Computed values

Task: estimate the DFT-r2SCAN result for CuPtFeCrW4 (space group Pbcm, #57) (remark: the magnetic order is undecided).
Answer: magnetization M 0.14 μ_B/atom

Q: What does PBEsol+DMFT at 600 K with a fixed double counting, paramagnetic give for Mn3VTiZr (space group P63mc, #186) (double counting: fixed, bands: pbesol, kelvin: 600)?
A: The DMFT gap in the paramagnetic phase is 0.0 eV, the DMFT mass renormalization is 1.46, the Sommerfeld parameter γ per f.u. in dynamical mean-field theory (DMFT) is 27.2 mJ/(mol K²), the maximum single-axis long-lived local moment of the paramagnetic phase from DMFT is 0.50 μB and the largest single-axis instantaneous local moment from dynamical mean-field theory is 2.08 μB.

Task: estimate the DFT-r2SCAN result for FeMnGe2 (space group C2/m, #12).
Answer: density 7.25 g/cc, signed distance to the hull of all other phases (positive above) 83 meV atom⁻¹, cohesive energy 3.95 eV/atom and total density of states (TDOS) at EF 0.40 per eV per atom

Q: What does DFT-r2SCAN give for ScLa2N3 (space group P-3m1, #164)?
A: The volume per atom is 16.1 Å^3/atom.

Q: What does DFT-r2SCAN give for RhCo3Si2 (space group Pmn21, #31) (remark: the magnetic order is undecided)?
A: The magnetization M is 0.50 μ_B/atom.

Task: estimate the r2SCAN+U result for Mn3O2(OH)2 (space group I213).
Answer: density 3.60 g/cc and signed distance to the hull of all other phases (positive above) 71 meV atom⁻¹

Q: What does r2SCAN+rVV10 give for Zr2PON (space group Pmmn)?
A: The calculated band gap Eg is 0.13 eV.

Task: estimate the r2SCAN+U+rVV10 result for Mn2Fe2O5 (space group P3m1).
Answer: density 4.85 g/cc and signed distance to the hull of all other phases (positive above) 93 meV atom⁻¹

Q: What does r2SCAN+rVV10 give for IrSF (space group C2/m, #12)?
A: The heat of formation is -1.04 eV/atom.

Task: estimate the r2SCAN+rVV10, by a search for non-collinear orders result for Fe12Bi11NaK4O38 (space group I-4m2, #119).
Answer: total magnetization from a noncollinear calculation 0.00 μB per formula unit

Q: What does DFT-r2SCAN give for IrNi2Fe2 (space group Cmcm, #63)?
A: The volume per atom is 12.0 Å^3/atom.

Task: estimate the DFT-r2SCAN result for a (10-10) slab of R8 Ge.
Answer: vacuum work function 4.77 eV
As measured, Ge (diamond, Fd-3m) has a work function of 5 eV.